{"formula": "YRhAuAg", "sg": "Pmmm", "xc": "DFT (PBEsol)", "remark": "doubtful", "near-Fermi-level density of states (DOS, window half-width ≈ 0.4 eV) [states/eV per atom]": 0.193}
{"formula": "Sc4IrNi2Zn intermetallic", "sg": "R-3m", "xc": "hybrid DFT (HSE06)", "near-Fermi-level density of states (DOS, window half-width ≈ 0.4 eV) [states/eV per atom]": 0.438}